Computed values

With HSE06 hybrid DFT, we obtain for O6 Ru1 Sr1 Te1 (P312, no. 149) an atomic volume of 14.1 Å^3/atom.
Calculations on Cu6AuSn (P-6m2) with SevenNet-l3i5 (machine-learned potential) yield an atomic volume of 13.9 Å^3/atom.